DFT results

## Ti4IrRh in P4/mmm, (101) surface, 5.8 Å film
SG4 results
N(E) within ~0.2 eV of EF: 1.063 states/eV per atom

## LiRuO3 in No. 161, (11-20) surface, d_slab = 10.0 Å
rev-vdW-DF2 results
N(E) within ~0.2 eV of EF: 0.516 states/eV per atom

## ordered Mg0.8Zn0.2Ag in No. 123, (110) surface, d_slab = 9.2 Å
r2SCAN+SOC results
remark: doubtful
N(E) within ~0.2 eV of EF: 0.344 states/eV per atom

## Ta5Mo in P4/mmm, (110) surface, 6.9 Å film
HISS results
N(E) within ~0.2 eV of EF: 0.884 states/eV per atom

## Ni4ZnAl3 in P4/mmm, (110) surface, 10.1 Å film
AM05 results
N(E) within ~0.2 eV of EF: 0.565 states/eV per atom

## MoCr2 in No. 194, (10-10) surface, d_slab = 12.4 Å
DFT (r2SCAN) results
N(E) within ~0.2 eV of EF: 1.163 states/eV per atom

## RhPd8 in No. 139
hybrid DFT (HSE06) results
N(E) within ~0.2 eV of EF: 1.273 states/eV per atom

## SrAuZn2Sn in No. 107
hybrid DFT (HSE06) results
N(E) within ~0.2 eV of EF: 0.301 states/eV per atom